Simulation summary

r2SCAN+rVV10 run on dimer-reconstructed Si(100)-(2×1) surface, each dimer atom capped by one H, after uptake of 2.5 HCl nm⁻², A = 1.18 nm² per surface cell (remark: a rebuilt layer, which a real surface needn't reach; this method missed its lab check on level shifts) finished: highest occupied level of the slab (relative to vacuum) = -5.62 eV, lowest unoccupied level of the slab (relative to vacuum) = -4.03 eV
r2SCAN+rVV10 run on amorphous SiO2 with 1.4 free OH per nm², etch step (*O)3SiF + HF(g) → (*O)2SiF2 + *OH (HF breaking the Si-O back bond, with a neighbouring group of the surface as the proton's relay), at the Si that starts bonded to F at 1.58, O at 1.63, O at 1.63 and O at 1.65 Å, whose 1.63 Å bond breaks, 1.45 nm² cell (remark: one patch of a glass that a learned potential made; one site of one small amorphous model; the surface is metastable, as it has a lower form) finished: highest occupied level of the slab (before the step, relative to vacuum) = -8.04 eV, lowest unoccupied level of the slab (before the step, relative to vacuum) = -2.21 eV